Calculated properties

formula	space group	case	functional	result
TiPtSiGe	Pmc2₁, #26	under biaxial strain of +4.5% in the (001) plane	r2SCAN	density of states within about 0.2 eV of the Fermi energy 0.534 states/eV per atom; strain-induced change in total energy 31.11 meV per atom; half-trace of the in-plane stress tensor (compression negative) 6.698 GPa
PdCo₅	P6̄m2, #187	under biaxial strain of +1.2% in the (112̄0) plane	PET-OMat-S (machine-learned potential)	average volume per atom 11.9 Å3/atom
HfZrO4	C2/c	-	LDA	average volume per atom 10.7 Å3/atom
Zn5S3SeTe	Imm2	-	WC	calculated bandgap 1.24 eV